When Cr2InB2 [Cmmm] (+4.5% strain along [010], no Poisson relaxation) is calculated with r2SCAN (remark: without LO-TO splitting), the ω_max(Γ) is 890 cm^-1.

When CdAl4Sb4Te [R3m] is calculated with PET-OMAD-S (machine-learned potential) (remark: without LO-TO splitting), the ω_max(Γ) is 325 cm^-1.

We ran PET-OMat-S (machine-learned potential) on MoRh3Ga2 [P4/mmm] (remark: without LO-TO splitting) and found that its ω_max(Γ) is 230 cm^-1.

We ran r2SCAN on AlScO3 [P2_1/m] (remark: without LO-TO splitting) and found that its ω_max(Γ) is 859 cm^-1.

When ScAl5N6 [P-4m2] (biaxial ε∥ = -0.8%, (110) plane) is calculated with r2SCAN (remark: without LO-TO splitting), the ω_max(Γ) is 860 cm^-1.

When Au7Sn [Fm-3m] is calculated with PET-MAD-S 1.6 (machine-learned potential) (remark: without LO-TO splitting), the ω_max(Γ) is 128 cm^-1.

When Hf4PtZn [Cmmm] is calculated with MACE-MPA-0 (machine-learned potential) (remark: without LO-TO splitting), the ω_max(Γ) is 163 cm^-1.

When diindium selenide [Cmcm] (same cell size and shape as In2Te) is calculated with r2SCAN (remark: without LO-TO splitting), the ω_max(Γ) is 98 cm^-1.